DFT results

hydroxylated rutile SnO2(110), with 4.7 terminal OH and 4.7 bridging OH per nm², after adsorbing 1.6 HF per nm², 1.29 nm² surface cell / r2SCAN+rVV10 (remark: sensitive to the slab's thickness) / mean Bader charge before the modification (surface O bonded to 1 H of the added atoms) -1.24 e / mean Bader charge after the modification (surface O bonded to 1 H of the added atoms) -1.23 e
m-HfO2, (F_i + S_O) complex, charge state -1, at the O site coordinated by 3 Hf at 2.04–2.14 Å / r²SCAN (remark: such values missed their lab check) / initial-state O 1s binding-energy shift from the perfect crystal (one atom 2.4 Å from the defect's centre) -0.39 eV / initial-state O 1s binding-energy shift from the perfect crystal (mean over 2 atoms 2.7 Å from the defect's centre) -0.10 eV / initial-state O 1s binding-energy shift from the perfect crystal (one atom 3.0 Å from the defect's centre) -0.49 eV / initial-state O 1s binding-energy shift from the perfect crystal (one atom 3.1 Å from the defect's centre) -0.42 eV / initial-state O 1s binding-energy shift from the perfect crystal (one atom 3.2 Å from the defect's centre, the lower in value of 2 sorts there) -0.39 eV / initial-state O 1s binding-energy shift from the perfect crystal (one atom 3.2 Å from the defect's centre, the higher in value of 2 sorts there) -0.33 eV
gas-phase dissociation InH(NEtMe)⁻ → In(NEtMe)⁻ + H / ωB97M-V//ωB97X-D3(BJ) (remark: not checked against measurements) / dissociation energy at 0 K 2.66 eV
non-crystalline InGaZnO4, O atom (bonded to 1 Ga and 3 Zn; 2.67 Å from the defect) at an O vacancy holding one H (charge -1; as H on metal; the missing O was bonded to 1 In, 1 Ga and 1 Zn; nearest metals Ga at 1.8 Å, Zn at 2.1 Å, In at 2.6 Å, Zn at 2.7 Å and Zn at 3.3 Å) / r²SCAN (remark: such values missed their lab check; a learned potential made the glass; it may ionize in a larger cell; metals trap two of the electrons, and in HSE06 such forms are almost never as stable as charge +1; includes a lasting rearrangement of the glass; the sign means little, as η is near 1) / quadrupole coupling C_Q of ¹⁷O 2.33 MHz / field-gradient asymmetry η 0.99
dissociative (e,2e) reaction of gas-phase NFCl leading to neutral NF and the Cl⁺ ion / PBE0-D3(BJ)//ωB97X-D3(BJ) (remark: not checked against measurements) / thermochemical threshold energy at 0 K 15.05 eV
AlN, point defect As_Al, charge +1, spin 1/2, about Cs symmetry, nucleus: N with 3 Al at 1.90 to 1.94 Å and 1 As at 1.94 Å, 3.32 Å from the atom with the most spin, mean of 2 alike / HSE (remark: this charge is never the stable one) / net p spin on the atom (in its PAW sphere) 0.098 electrons
4H-SiC, point defect La_C, 4H polytype, hexagonal C site, charge state -1, La relaxed off-center / r²SCAN / displacement of La from the lattice site 0.65 Å
*MoO2F → *MoO2 + *F on Mo(110) predosed with carbon to 7.1 atoms nm⁻², surface cell area 1.12 nm² / r2SCAN+rVV10//rev-vdW-DF2 (remark: the same calculation in rev-vdW-DF2 missed its lab check on clean surfaces' barriers; the surface itself rearranges; the layer rearranges into a higher form than its reference, and a lower one may exist; the layer has a lower arrangement that the search missed; the barrier may be too high, as the path starts above the reactants' lowest state; the search may have missed a lower arrangement of the layer; may include a further rebuilding of the surface; DFT didn't follow the whole path) / reverse activation barrier from the separately adsorbed products 1.52 eV
h-BN-like GaN with 8.33% La substitution on the cation sublattice, layers constrained to be planar, film constrained in plane to the (0001) net of the wurtzite phase, equibiaxial strain -3%, alloy modeled by one Ga44La4N48 SQS / r2SCAN+rVV10 / effective coordination number of Ga 3.2 / mean bond length of Ga 1.861 Å / effective coordination number of La 3.5 / mean bond length of La 2.321 Å / effective coordination number of N 3.0 / mean bond length of N 1.861 Å
NiAl(110) (clean surface), surface Ni atom (bonded to 6 Al and 4 Ni, and to Br of the adsorbate; 0.2 Å below the adsorbate-free surface's top heavy atom; one of 2 alike) beside reacted SiBr4 (split into Br3Si (on Al and Ni) and Br (on Al and Ni)), adsorbate coverage of 1.08 per nm² / r2SCAN ΔSCF on r2SCAN+rVV10 geometries (remark: its lab check passed, but had no case like this; other products may be lower) / core-level Ni 2p3/2 binding energy (from the Fermi level, calibrated to one measured line) 852.52 eV / core-level Ni 2p3/2 binding-energy shift (relative to the substrate's own line) -0.35 eV / initial-state part of the Ni 2p3/2 shift (relative to the substrate's own line) -0.32 eV / final-state (screening) part of the Ni 2p3/2 shift (relative to the substrate's own line) -0.03 eV
hexagonal TaN (P-6m2, no. 187), freestanding (0001) thin film (t = 0.72 nm), 5 atomic layers thick, Ta-terminated top and bottom, top side covered with 6.7 ordered Cl adatoms per nm², current in the [11-20] direction at 300 K / RPBE on rescaled r2SCAN geometries (remark: not checked against measurements; a slightly lower magnetic state may exist; the adsorbed atoms are so close that they probably repel and overlap) / ballistic conductance per width 4.59 G₀/nm / ballistic conductance per cross-sectional area 0.488 ×10¹⁵ S/m² / ratio to the bulk's ballistic conductance per area 11.8 / ratio to the bulk's conductivity (at the same constant relaxation time) 9.66
reaction Ru(CH2CHCHCH2)(PhEt)* → Ru(CH2CHCHCH)(PhEt)* + H* on Ru(0001), PhEt: ethylbenzene / rev-vdW-DF2 (remark: this method missed its lab check) / activation barrier from the adsorbed reactant 0.48 eV / energy of the transition state relative to the gas-phase reactant -2.90 eV